Sn–N bond breaking by HF2⁻(aq) in the SnF3-NHSn(OH)3 cluster model of an oxidized Sn nitride surface, pathway other than the lowest located, new ligand first coordinates at the metal center, 3 additional waters treated explicitly, 1 molar etchant / r²SCAN-D4/SMD//B3LYP-D4 (remark: this method missed its lab check; the metal has fewer neighbors than in many solids, so may react far more easily than its film; the metal may hold too few waters; ωB97M-V's barriers on metals are below measured ones; forms with a further bridge, which can be much lower, were left out) / ΔG‡ at 25 °C (maximum rise in G from the reactants or any prior minimum): 120.6 kJ/mol
oxidation of the Si-H bond of SiH2(SiH3)-H by H2O2 in F⁻-containing aqueous solution, SiH2(SiH3)-H modelling Si, 3 additional explicit solvent waters, etchant standard state 1 mol/L, etchant pieces together from the start, non-lowest alternative, multistep oxidation / LC-ωPBE-D3(BJ)/SMD//B3LYP-D4 (remark: this method missed its lab check) / ΔG‡ at 25 °C (maximum rise in G from the reactants or any prior minimum): 152.4 kJ/mol
acid-mediated (H3O⁺) hydrolytic scission of the Si–O bond in aqueous SiF3-OSn(OH)3 (a molecular model of tin silicate), 3 extra explicit H2O, [etchant] = 1 M, associative alternative to the lowest pathway found / PBE0-D3(BJ)/SMD//B3LYP-D4 (remark: this method missed its lab check; the metal has fewer neighbors than in many solids, so may react far more easily than its film; the metal may hold too few waters; forms with a further bridge, which can be much lower, were left out) / ΔG‡ at 25 °C (maximum rise in G from the reactants or any prior minimum): 43.0 kJ/mol
aqueous-phase rupture of the Si–O linkage by H2O, facilitated by H3PO4, in zirconium silicate modeled as the cluster SiF3-OZr(OH)3, 3 extra explicit H2O, [etchant] = 1 M, associative alternative to the lowest pathway found / PBE0-D3(BJ)/SMD//B3LYP-D4 (remark: this method missed its lab check; the metal has fewer neighbors than in many solids, so may react far more easily than its film; the metal may hold too few waters; forms with a further bridge, which can be much lower, were left out) / ΔG‡ at 25 °C (maximum rise in G from the reactants or any prior minimum): 55.4 kJ/mol
aqueous cleavage of the Ge-O bond of Ge(GeH3)(OH)2-OGeH3 (a cluster model of germanium's native oxide) by H2O2 (keeping its O-O bond), 1 M etchant, 3 more waters treated explicitly, associative channel / PBE0-D3(BJ)/SMD//B3LYP-D4 (remark: this method missed its lab check) / ΔG‡ at 25 °C (maximum rise in G from the reactants or any prior minimum): 76.1 kJ/mol / log10 of the per-bond transition state theory rate in s⁻¹ at 25 °C in 1 M etchant: -0.5
the aqueous cleavage of the Ge-Si bond of Ge(SiH3)2(OH)-SiH3 (a cluster model of SiGe) by water (helped by NH3), 3 further explicit waters, etchant at 1 mol/L, associative path / r²SCAN-D4/SMD//B3LYP-D4 (remark: this method missed its lab check; ωB97M-V's barriers for Ge and SiGe are far above those from measured etch rates) / ΔG‡ at 25 °C (maximum rise in G from the reactants or any prior minimum): 114.3 kJ/mol / log10 of the per-bond transition state theory rate in s⁻¹ at 25 °C in 1 M etchant: -7.2
the aqueous cleavage of the Si-Ge bond of SiH2(OH)-GeH3 (a cluster model of SiGe) by water (helped by NH3), 3 further explicit waters, etchant at 1 mol/L, associative path / ωB97M-V/C-PCM//B3LYP-D4 (remark: this method missed its lab check; ωB97M-V's barriers for Ge and SiGe are far above those from measured etch rates) / ΔG‡ at 25 °C (maximum rise in G from the reactants or any prior minimum): 52.5 kJ/mol / log10 of the per-bond transition state theory rate in s⁻¹ at 25 °C in 1 M etchant: 3.6
the aqueous cleavage of the Si-O bond of Si(OH)3-OSi(CH3)3 (a cluster model of a silylated oxide or low-k film) by HF, 3 further explicit waters, etchant at 1 mol/L, associative path / LC-ωPBE-D3(BJ)/SMD//B3LYP-D4 (remark: this method missed its lab check) / ΔG‡ at 25 °C (maximum rise in G from the reactants or any prior minimum): 63.2 kJ/mol / log10 of the per-bond transition state theory rate in s⁻¹ at 25 °C in 1 M etchant: 1.7
aqueous oxidation of the Si-Sb bond of SiF3-SbH2 (a cluster model of antimony-doped silicon) by H2O2, 3 additional explicit water molecules, 1 M etchant, stepwise oxidation / PBE0-D3(BJ)/SMD//B3LYP-D4 (remark: this method missed its lab check) / ΔG‡ at 25 °C (maximum rise in G from the reactants or any prior minimum): 42.9 kJ/mol / log10 of the per-bond transition state theory rate in s⁻¹ at 25 °C in 1 M etchant: 5.3
In–O bond rupture by aqueous HF attack on indium silicate modeled as the [In(OH)3–OSi(OH)3]⁻ cluster, pathway other than the lowest located, new ligand first coordinates at the metal center, 3 additional waters treated explicitly, 1 molar etchant / LC-ωPBE-D3(BJ)/SMD//B3LYP-D4 (remark: this method missed its lab check; the metal has fewer neighbors than in many solids, so may react far more easily than its film; the metal may hold too few waters; ωB97M-V's barriers on metals are below measured ones; forms with a further bridge, which can be much lower, were left out) / ΔG‡ at 25 °C (maximum rise in G from the reactants or any prior minimum): 31.0 kJ/mol
water-induced Si–C bond rupture in a low-κ organosilicate modeled as a Si(OH)3-CH3 cluster in aqueous solution, 4 further explicit waters, in pure water, an alternative to the lowest path found, dissociative path / r²SCAN-D4/SMD//B3LYP-D4 (remark: this method missed its lab check; rough, as a constrained structure stands in for a saddle) / ΔG‡ at 25 °C (maximum rise in G from the reactants or any prior minimum): 180.2 kJ/mol
the aqueous cleavage of the Si-O bond of Si(CH=CH2)(CH3)2-OSiH3 (a cluster model of a silylated oxide or low-k film) by F⁻, 3 further explicit waters, etchant at 1 mol/L, associative path / PBE0-D3(BJ)/SMD//B3LYP-D4 (remark: this method missed its lab check) / ΔG‡ at 25 °C (maximum rise in G from the reactants or any prior minimum): 93.4 kJ/mol / log10 of the per-bond transition state theory rate in s⁻¹ at 25 °C in 1 M etchant: -3.6
Si–N bond cleavage by aqueous HF2⁻ in the silicon nitride cluster model SiF3-NHSiH3, 1 M etchant, 2 more waters treated explicitly, associative channel / ωB97M-V/SMD//B3LYP-D4 (remark: this method missed its lab check; a deeper minimum may come first, from which it would be higher; ωB97M-V's Si-N barriers are far below those from measured etch rates) / ΔG‡ at 25 °C (maximum rise in G from the reactants or any prior minimum): 30.1 kJ/mol / log10 of the per-bond transition state theory rate in s⁻¹ at 25 °C in 1 M etchant: 7.5
aqueous-phase scission of the zirconium–oxygen bond in Zr(OH)3-OZr(OH)3 (a molecular model for ZrO2) by H2O2 (whose oxygen–oxygen bond stays intact), 3 additional explicit waters, etchant concentration 1 mol/L, via initial coordination of the entering group to the metal / LC-ωPBE-D3(BJ)/SMD//B3LYP-D4 (remark: this method missed its lab check; the metal has fewer neighbors than in many solids, so may react far more easily than its film; the metal may hold too few waters; ωB97M-V's barriers on metals are below measured ones; forms with a further bridge, which can be much lower, were left out) / ΔG‡ at 25 °C (maximum rise in G from the reactants or any prior minimum): 53.6 kJ/mol / log10 of the per-bond transition state theory rate in s⁻¹ at 25 °C in 1 M etchant: 3.4
the aqueous oxidation of the Cd-S bond of Cd(OH)(H2O)2-SH (a cluster model of CdS) by Br2, 3 further explicit waters, etchant at 1 mol/L, multistep oxidation / PBE0-D3(BJ)/SMD//B3LYP-D4 (remark: this method missed its lab check; the metal has fewer neighbors than in many solids, so may react far more easily than its film; the metal may hold too few waters; ωB97M-V's barriers on metals are below measured ones) / ΔG‡ at 25 °C (maximum rise in G from the reactants or any prior minimum): 49.5 kJ/mol / log10 of the per-bond transition state theory rate in s⁻¹ at 25 °C in 1 M etchant: 4.1
aqueous cleavage of the Si-C bond of SiF3-CH2OH (a cluster model of a low-k film, as made or after a plasma) by water, alternative associative route rather than the lowest found, in neat water with 3 additional explicit waters / ωB97M-V/SMD//B3LYP-D4 (remark: this method missed its lab check) / ΔG‡ at 25 °C (maximum rise in G from the reactants or any prior minimum): 133.5 kJ/mol